Calculated properties

Q: What does PET-OMAD-S (machine-learned potential) give for zircon ScVO4?
A: The Voigt–Reuss–Hill shear modulus is 43.63 GPa, the E_Hill is 119.5 GPa, the ΔE (vs. I41/a phase) is -24.33 meV atom⁻¹, the Poisson's ratio (Voigt–Reuss–Hill average) is 0.369, the speed of sound (longitudinal, polycrystalline) is 7.433 km/s and the transverse sound velocity vt of the polycrystalline aggregate is 3.383 km/s.

Task: estimate the HSE06 result for tetragonal MoZn2Al (P4/mmm, #123) (under +4.5% shear between [100] and [001]).
Answer: theoretical E_gap 0.00 eV

Q: What does SevenNet-0 (machine-learned potential) give for cubic Li3PSe4 (P-43m, #215)?
A: The bulk elastic modulus is 7 GPa.

Q: What does PBEsol give for cubic YScAl4 (F-43m, #216)?
A: The mean atomic volume is 18.8 Å^3/atom.

Measurements on unstrained Y2GeO5 (phase not stated) find a refractive index of 1.848.
Task: estimate the r2SCAN result for orthorhombic Y2GeO5 (Cmc2_1, #36) (-1% isotropic strain within the (001) plane).
Answer: lowest zone-center optical phonon frequency (negative if imaginary) 84.56 cm-1, mean electronic dielectric constant ε∞ 3.760 and mean long-wavelength refractive index 1.939

Task: estimate the HSE06+D3 result for rhombohedral Zr3S2Se4 (R3, #146) (-1% axial strain in the [0001] direction).
Answer: mean atomic volume 24.8 Å^3/atom

Q: What does PBEsol give for Cu3Al (Immm) (on the lattice of Au3Al) (remark: doubtful: a control may not isolate what it is meant to, or may not be quite as described)?
A: The Drude plasma energy ħω_p averaged over directions is 7.572 eV and the orientationally averaged ρλ figure of merit is 8.777 10⁻¹⁶ Ω m².

Task: estimate the PBEsol result for cubic ScIr2Ga (Fm-3m, #225) (-2% isotropic strain within the (110) plane).
Answer: N(E) within ~0.2 eV of EF 0.105 states/eV per atom, energy relative to the unstrained structure 15.52 meV atom⁻¹ and mean in-plane stress σ∥ (positive = tensile) -8.807 GPa